Simulation summary

dissociative electron attachment to gas-phase FeI2(CO)2 yielding FeI(CO)2⁻ + I by CCSD(T)//ωB97X-D3(BJ) (remark: not checked against measurements; a large triples correction; a ground state's spin is unsure) -> thermochemical threshold Eth(0 K) -0.20 eV
gas-phase dissociative electron attachment e⁻ + Y(NH2)(NMe2)2 → Y(NH2)(NMe2) + NMe2⁻ by B2GP-PLYP-D3(BJ)//ωB97X-D3(BJ) (remark: not checked against measurements) -> thermochemical threshold Eth(0 K) 3.14 eV
the gas-phase dissociative ionization e⁻ + BMe(NMe2)2 → B(NMe2)2 + CH3⁺ + 2 e⁻ by CCSD(T)//ωB97X-D3(BJ) (remark: not checked against measurements) -> thermochemical threshold Eth(0 K) 14.07 eV
gas-phase dissociative ionization e⁻ + Cu(hfac)2 → Cu(hfac)⁺ + hfac + 2 e⁻, hfac: hexafluoroacetylacetonato by PBE0-D3(BJ)//ωB97X-D3(BJ) (remark: not checked against measurements) -> thermochemical threshold Eth(0 K) 11.97 eV
the gas-phase dissociative electron attachment e⁻ + TeCl(NEt2) → Te(NEt2)⁻ + Cl by PBE0-D3(BJ)//ωB97X-D3(BJ) (remark: not checked against measurements) -> thermochemical threshold Eth(0 K) 1.17 eV
gas-phase dissociative ionization e⁻ + Y(NHMe)3 → Y(NHMe)2 + NHMe⁺ (rearranged) + 2 e⁻ by ωB97M-V//ωB97X-D3(BJ) (remark: not checked against measurements) -> thermochemical threshold Eth(0 K) 9.78 eV
gas-phase dissociative electron attachment e⁻ + NbF4(OiPr) → NbF4 + OiPr⁻ by B2GP-PLYP-D3(BJ)//ωB97X-D3(BJ) (remark: not checked against measurements) -> thermochemical threshold Eth(0 K) 2.44 eV
gas-phase dissociative electron attachment e⁻ + Pt(CO)3(NMe3) → Pt(CO)3⁻ + NMe3 by PBE0-D3(BJ)//ωB97X-D3(BJ) (remark: not checked against measurements) -> thermochemical threshold Eth(0 K) -1.01 eV
the gas-phase ion-pair formation e⁻ + Pd(NH2)(acac) → Pd(acac)⁺ + NH2⁻ + e⁻, acac: acetylacetonato by ωB97M-V//ωB97X-D3(BJ) (remark: not checked against measurements) -> thermochemical threshold Eth(0 K) 9.05 eV
gas-phase ion-pair formation e⁻ + SbH(tBu)2 → SbH(tBu)⁻ + tBu⁺ + e⁻ by PBE0-D3(BJ)//ωB97X-D3(BJ) (remark: not checked against measurements) -> thermochemical threshold Eth(0 K) 7.48 eV
the gas-phase dissociative electron attachment e⁻ + AsCl2(NiPr2) → AsCl2⁻ + NiPr2 by B2GP-PLYP-D3(BJ)//ωB97X-D3(BJ) (remark: not checked against measurements; a ground state's spin is unsure) -> thermochemical threshold Eth(0 K) 0.90 eV
gas-phase dissociative electron attachment e⁻ + GeH(NMe2)2 → Ge(NMe2)2⁻ + H by CCSD(T)//ωB97X-D3(BJ) (remark: not checked against measurements) -> thermochemical threshold Eth(0 K) 1.24 eV